Simulation summary

Formula & Case & Method & Remark & Activation energy of diffusion [eV] \\
\hline
single N atom inserted into amorphous Ti₃₇Al₂₇C₃₆ & in one cell, at the highest saddle of the easiest endless path, with nearby atoms Al 1.81, Al 1.85, Al 1.93, Ti 2.41 Å away, without zero-point energy & r²SCAN & not checked against measurements; a most stable site has a host atom moved to another place, and a lower one may have been missed; for H in metallic glasses such barriers are mostly above the measured ones; a learned potential made the glass & 1.60 \\
an extra O atom in amorphous W64B20N16 & in one cell, at the highest saddle of the easiest endless path, with nearby atoms W 1.97, W 2.03, W 2.18 Å away, without zero-point energy & RPBE on rescaled r²SCAN geometries & not checked against measurements; a most stable site has a host atom moved to another place, and a lower one may have been missed; an unconverged hop may be higher; for H in metallic glasses such barriers are mostly above the measured ones; a learned potential made the glass & 1.97 \\